First-principles data

## ruthenium monosilicide (RuSi) [Pm$\bar{3}$m], vacancy-mediated migration of tin, initial Sn substitution on the Ru sublattice with an Ru vacancy, most stable pair places Sn on a Si site, chemical-potential bounds set by the pure elements or zero vacancy formation energy, no other compounds considered
optB86b-vdW on r2SCAN geometries results
remark: the same calculation in r2SCAN missed its lab check; may not be converged with the cell's size; an upper bound; diffusion in real samples may be far faster
Q with thermal equilibrium vacancies (Ru-rich limit): 3.95 eV
Q with thermal equilibrium vacancies (Si-rich limit): 3.35 eV

## polar Pca2₁ phase of Hf$_{0.5}$Zr$_{0.5}$O$_{2}$ doped with N on 3.12% of anion sites and compensated by vacancies on 1.56% of O sites, (001) epitaxial film, biaxial strain of 0%, alloy modelled by one Hf$_{16}$Zr$_{16}$O$_{61}$N$_{2}$ SQS, spatially uniform switching where the spacer layers turn polar and the polar layers turn into spacers
r2SCAN+rVV10 results
remark: this method missed its lab check; real films switch at far lower fields
intrinsic switching field from the maximum slope of the energy path, forward: 12.6 MV/cm
backward-switching intrinsic E$_{c}$, from the steepest gradient of the energy–polarization path: 8.7 MV/cm

## amorphous In-Zn oxide (In:Zn = 5:1), O atom (bonded to 4 In; 3.22 Å from the defect) at interstitial H (charge +1; as a hydroxyl; nearest metals Zn at 2.3 Å, In at 2.4 Å, In at 2.4 Å, In at 2.6 Å and In at 3.7 Å)
r2SCAN results
remark: such values missed their lab check; a learned potential made the glass
nuclear quadrupole coupling constant C_Q of ¹⁷O: 2.00 MHz
asymmetry parameter η of the electric field gradient tensor: 0.59

## wurtzite gallium nitride, complex of a magnesium atom occupying a gallium lattice site and a zinc atom occupying a gallium lattice site (Mg$_{\mathrm{Ga}}$–Zn$_{\mathrm{Ga}}$), lowest formation energy configuration for each q
HSE06 results
remark: its two charges lie on unlike sites or axes; not checked against measurements
(0/-) level relative to the valence band maximum: 0.27 eV
pressure coefficient of the (0/-1) charge transition level with respect to the valence band edge: 1 meV/GPa
∂(E$_{CBM}$ − ε(0/-1))/∂P: 37 meV/GPa

## ruthenium at the coincidence-lattice interface between the (111) face of Ir and the (001) face of TiN, one impurity atom per 1.02 nm², near-coincidence match of 16:11 surface cells, in-plane rotation 4.3°, misfit accommodated by straining TiN 3.6% and 0.3%
r2SCAN results
remark: not checked against measurements; an idealized interface, with no sites tried inside the TiN
free-surface segregation energy in iridium, solute on the Ir fracture surface, referenced to a bulk substitutional site (negative if bound): -0.10 eV

## bare (110)-oriented tantalum surface, Si atom (bonded to 2 N and 2 C) of intact adsorbed SiMe2(NMe2)2, θ = 0.81 nm⁻²
RPBE ΔSCF on r2SCAN+rVV10 geometries results
remark: not checked against measurements; at best metastable, as a reacted form is lower
core-level Si 2p3/2 binding-energy shift (relative to Si bonded to 2 N and 2 C in gaseous SiMe2(NMe2)2, after adding the adsorbate-free surface's work function): 0.86 eV

## amorphous In-Zn mixed oxide with a molar In-to-Zn ratio of 2:1, O atom (bonded to 2 In and 2 Zn; 3.52 Å from the defect) at an O vacancy holding one H (charge -1; as H on metal; the missing O was bonded to 2 In and 1 Zn; nearest metals In at 1.4 Å, In at 2.0 Å, Zn at 3.1 Å, Zn at 3.2 Å and In at 3.7 Å)
r2SCAN results
remark: such values missed their lab check; a learned potential made the glass; metals trap two of the electrons, and in HSE06 such forms are almost never as stable as charge +1; includes a lasting rearrangement of the glass; the sign means little, as η is near 1
nuclear quadrupole coupling constant C_Q of ¹⁷O: -1.94 MHz
asymmetry parameter η of the electric field gradient tensor: 0.98

## wurtzite beryllium oxide, gold at an interstitial site (Au$_{\mathrm{i}}$)
r2SCAN with HSE06 band edges results
remark: a lower state may be missing; a further charge may be stable; the carriers may be the host's own; the guest may have taken a host atom's site
lowest charge state that is stable: -1 e

## interstitial H atom near the interface of a SiO$_{2}$ layer on Si(110), depth of 3.0 Å in amorphous SiO$_{2}$ from interface 2, 1 O neighbor(s) in charge state +1, 1 Si neighbor(s) in charge state -1
TASK results
remark: one site in one model; its depth differs with its charge; the same calculation in HSE06 missed its lab check
ε(+1/-1) − E$_{VBM}$, Si: 0.94 eV

## hafnium oxide (HfO$_{2}$) [Pca2$_{1}$], complex of a tantalum atom occupying a hafnium lattice site and an yttrium atom occupying a hafnium lattice site (Ta$_{\mathrm{Hf}}$–Y$_{\mathrm{Hf}}$), charge -1, spin 1/2, about C1 symmetry, nucleus: Ta with 7 O at 1.95 to 2.29 Å, part of the defect and with the most spin
r2SCAN on HSE06 geometries results
remark: transition-metal guests' couplings missed their lab check; the electron may be partly the host's own; the orbital term is left out, and may be large; the isotropic part lacks core polarization; in a test radical the isotropic part was over 25% off the all-electron value
dipolar hyperfine coupling constant of ¹⁸¹Ta (T in A∥ = a$_{iso}$ + 2T): -63.2 MHz

## short-circuited metal-insulator-metal stack of hexagonal wurtzite GaN(0001) with NiO$_{2}$-terminated LaNiO$_{3}$(001) on both sides, 8 cation planes, cubic perovskite LaNiO$_{3}$ adopting the film's in-plane lattice, monodomain film
LDA on r2SCAN+rVV10 geometries results
remark: the same calculation in HSE06 missed its lab check; an electrode reconstructed; an interface reacted; sensitive to spin; in GaN, electron barriers came out too high and hole barriers too low
electron Schottky barrier height with polarization pointing away from the interface: 1.00 eV
electron injection barrier at the electrode to which the polarization points: 0.95 eV
p-type SBH (polarization away from the interface): 0.98 eV
hole SBH at the interface on the head side of the polarization vector: 1.03 eV

## copper (Cu) [Fm$\bar{3}$m], randomly placed Ag atoms on Cu sites, c = 25.0/100 per lattice site
PBEsol results
density: 9.75 g cm⁻³
volumetric strain with respect to the ideal crystal with an equal number of sites (error bar of at least 0.5 percentage points): 12.8 %

## ordered Hf$_{0.5}$Zr$_{0.5}$O$_{2}$ [Pc], complex of a lanthanum atom occupying a hafnium lattice site and a nitrogen atom occupying an oxygen lattice site (La$_{\mathrm{Hf}}$–N$_{\mathrm{O}}$), polar orthorhombic phase, Hf and Zr in alternate (001) planes, charge 0, at a 4-fold site of O, C1 symmetry, local vibrational mode: the only one, mainly a stretch of O-N
PBEsol at r2SCAN's lattice results
remark: its lab check passed, but had no case like this; may lie within the host's longitudinal optical band
harmonic vibrational frequency: 824 cm-1

## platinum dialuminide (PtAl$_{2}$) [Fm$\bar{3}$m], potassium atom occupying an aluminum lattice site (K$_{\mathrm{Al}}$), chemical-potential range limited by precipitation of the pure elements or by vacancies forming spontaneously, without other compounds as competing phases
optB86b-vdW on r2SCAN geometries results
remark: not checked against measurements
defect formation energy of dissolved K, Pt-rich chemical potentials, bulk K reference: 2.19 eV
defect formation energy of dissolved K, Al-rich chemical potentials, bulk K reference: 3.52 eV

## bare Al(111), ordered monolayer of the phosphonic acid C12H27O3P (R-PO(OH)2 → RPO3* + H2, R = dodecyl), 4.84 molecules per nm², 1 per cell
r2SCAN+rVV10 on rev-vdW-DF2 geometries results
remark: not checked against measurements
work function of the bare surface: 4.21 eV

## amorphous mixed oxide of indium, gallium and zinc in the atomic proportions 1:3:6, In atom (bonded to 5 O; 3.56 Å from the defect) at interstitial H (charge +1; as a hydroxyl; nearest metals Zn at 2.5 Å, Zn at 2.5 Å, Zn at 2.6 Å, Ga at 3.1 Å and In at 3.6 Å)
HSE06 on r2SCAN geometries results
remark: such values missed their lab check, which had only other elements; a learned potential made the glass; includes a lasting rearrangement of the glass
C_Q(¹¹⁵In): 151 MHz